formula	space group	system	functional	remark	formation energy from the elements [eV atom⁻¹]	measured
trigonal Si₈Ge₃C₃Sn₂	P3m1, No. 156	-	PBE	-	0.50	-
monoclinic PtSnS₂Se₂	Pm, No. 6	isolated sheet, 1 ML	LDA	doubtful: it includes the strain energy of another functional's geometry	-0.39	-
tetragonal Sc₂CN	P4/mmm, No. 123	-	PBE	-	-1.02	-
monoclinic Sb₄Se₃Te₃	C2/m, No. 12	-	PBE	-	-0.19	-
monoclinic SnGeBi₄S₈	C2/m, No. 12	isolated sheet, 1 ML	rVV10	-	-0.44	-
Y3AlIn2N6	P3m1	-	PBEsol	-	-0.95	-
orthorhombic Fe₃WMo₂Ge₂	Pmm2, No. 25	-	rSCAN	doubtful: it includes the strain energy of another functional's geometry	0.12	-
orthorhombic VSc₅ZrTe₂	Amm2, No. 38	-	r2SCAN	-	-0.63	-
rhombohedral Al₂InYO₆	R32, No. 155	-	SevenNet-l3i5 (machine-learned potential)	-	-2.73	-
MnFe4B2Si	I4/mcm	-	PBEsol	-	-0.41	-
trigonal SnGa₂Pt₉	P3̄m1, No. 164	-	PET-OMat-S (machine-learned potential)	-	-0.42	-
tetragonal AlSi₂TaO₈	I4̄m2, No. 119	-	LDA	-	-3.16	-
wurtzite GaSb	-	-	PBEsol	-	-0.11	GaSb (F-43m): formation enthalpy -41.8 kJ/mol, or -0.217 eV/atom (298 K)
Nb4TaC3N2	Amm2	-	PBE	-	-0.62	-
orthorhombic Mo₂Ta	Fmmm, No. 69	-	PET-OMat-S (machine-learned potential)	-	-0.08	-
monoclinic AlAg₄Cu	Pm, No. 6	-	PBE	-	0.00	-